First-principles data

We ran HSE06 on r²SCAN+rVV10 geometries on a free-standing (010) film of 6 cation layers cut from polar orthorhombic (Pca21) Hf0.5Zr0.5O2 (polar axis c, Hf and Zr in alternate planes, with 1 × (O replaced by 2 Cl) on each face per 27 Å² cell) (remark: not checked against measurements) and found that its surface energy (mean of both faces, relative to the crystal and free HCl and H2O at 0 K) is 1.02 J/m2, its energy relative to the bulk monoclinic (P21/c) phase and free HCl and H2O at 0 K is 348.2 meV per cation, its energy of the crystal that it was cut from relative to the bulk monoclinic (P21/c) phase is 66.5 meV per cation, its energy change from the bare film (per O replaced by 2 Cl, taking up HCl and giving off H2O, negative if favorable) is -1.342 eV, its magnitude of the difference between its faces' vacuum levels is 0.00 eV and its change in ionisation energy from the bare film (from the bulk band edge, mean of both faces) is 1.19 eV.
When a free-standing (112) film of 8 cation layers cut from tetragonal (P42/nmc) HfO2 (indexed on a 3.6 × 3.6 × 5.2 Å cell, bare) is calculated with LDA on r²SCAN+rVV10 geometries (remark: not checked against measurements; it may have no barrier to the lower form; only metastable), the surface energy (mean of both faces) is 1.91 J/m2, the energy relative to the bulk monoclinic (P21/c) phase is 657.2 meV per cation and the magnitude of the difference between its faces' vacuum levels is 0.02 eV.